Computed values

formula  space group  system  method  remark  result  experiment
Heusler Rh₂CuSn  #225  -  DFT-HSE06  -  DOS within ~0.2 eV of EF 0.293 states/eV per atom; average Fermi velocity 7.095 10⁵ m/s  -
CsHI₂  #15  -  DFT (LDA)  -  volume per atom 41 Å³ per atom  -
Mg2SeTe  R3m  -3.6% biaxial strain in the (0001) plane  DFT-r2SCAN  -  strain along the (0001) plane normal 2.730 %  -
B₂AsP  #115  m/n superlattice, m = 3, n = 3  DFT-r2SCAN  -  crystal density 4.184 g/cm^3; mean distance to the closest neighbouring atom 2.011 Å; a-axis lattice constant 3.295 Å; c lattice constant 13.99 Å; avg. distance from P to its 4 NNs 1.990 Å; avg. distance from As to its 4 NNs 2.047 Å  -
In₃GaS₃Se₃  #146  (0001)-plane biaxial strain: -2%  HSE12  -  volume per atom 22 Å³ per atom  -
MgSc₂CSb  #123  -  DFT-r2SCAN  -  ΔEf -0.8 eV atom⁻¹  -
Hf₂Cu₂Si₂AsP  #99  -  DFT-PBEsol  -  electron-phonon resistivity at 300 K 16 uOhm cm  -
In₂AlPAs₂  #156  -  DFT-r2SCAN  -  average electron effective mass 0.07 m_0  -
ZrSi₃C₄  #38  -  DFT-r2SCAN  without LO-TO splitting  highest phonon wavenumber at q = 0 (without LO–TO splitting) 849 cm⁻¹  -
TiAl₃ (titanium trialuminide)  #123  -  DFT-r2SCAN  -  DOS within ~0.2 eV of EF 0.708 states/eV per atom; average Fermi velocity 4.108 10⁵ m/s; directionally averaged bare plasma frequency 5.265 eV; in-plane Drude plasma frequency 5.183 eV; intraband plasma energy for polarisation parallel to the c axis 5.426 eV; directionally averaged resistivity–mean free path product 9.592 10⁻¹⁶ Ω m²  -
In4AsP3  Pm-3m  -2% uniaxial strain along [110]  DFT-r2SCAN  -  DOS within ~0.2 eV of EF 0.540 states/eV per atom; strain energy Es 2.596 meV/atom; tension-positive uniaxial stress -2.000 GPa  -
Sn₃InN  #221  -  DFT-HSE06  without LO-TO splitting  highest phonon wavenumber at q = 0 (without LO–TO splitting) 101 cm⁻¹  -
Mg2HgZn2O5  R3m  at 3 GPa  r2SCAN+D3(BJ)  -  volume per atom 12 Å³ per atom  -
GaBN₂  #115  -  DFT-HSE06  -  computed Eg 4.4 eV  -
fcc copper  -  -  DFT-r2SCAN  -  DOS within ~0.2 eV of EF 0.285 states/eV per atom; average Fermi velocity 11.41 10⁵ m/s; directionally averaged bare plasma frequency 9.262 eV; directionally averaged resistivity–mean free path product 6.579 10⁻¹⁶ Ω m²  plasma energy 9.3 eV (bulk, Drude parameter)
Ti₂SnN  #166  lattice fixed to that of Ti₂GeN  DFT-r2SCAN  -  DOS within ~0.2 eV of EF 0.758 states/eV per atom; average Fermi velocity 3.675 10⁵ m/s  -
In₆GaP₇  #160  -  DFT-HSE06  -  computed minimum direct band gap 1.267 eV  -
In2Ga3P3Sb2  R3m  -  PBEsol+D3(BJ)  -  ΔEf -0.1 eV atom⁻¹  -
La₂CdAl₇  #99  -  HISS  -  volume per atom 22 Å³ per atom  -
KNaCdTe₂  #119  lattice fixed to that of KNaHgTe₂  vdW-DF3-opt1  -  computed minimum direct band gap 0.873 eV  -
ScAu5Si  P4/mmm  -  DFT-HSE06  -  DOS within ~0.2 eV of EF 0.332 states/eV per atom  -
MgHgS₂  #122  -  DFT-PBEsol  -  frequency of the lowest Γ-point optical mode (negative values denote imaginary frequencies) 35.10 cm⁻¹  -
YScInN₃  #44  (001)-plane biaxial strain: -0.5%  WC  -  computed Eg 1.1 eV  -
La₂InGa  #225  -  DFT-r2SCAN  -  a-axis lattice constant 7.742 Å; crystal density 6.619 g/cm^3; mean distance to the closest neighbouring atom 3.352 Å  -